Calculated properties

ScCuGe [F-43m], type: ZrBeSi by the RPA on a second structure type (on r2SCAN's orbitals) => RPA total energy of the ZrBeSi-type polymorph relative to this structure -43 meV atom⁻¹, absolute energy difference with respect to the ZrBeSi-type polymorph in the random-phase approximation 43 meV atom⁻¹
NaCaSb [P-62m] by the RPA on a second structure type (on r2SCAN's orbitals) => RPA total energy of the ZrBeSi-type polymorph relative to this structure 7 meV atom⁻¹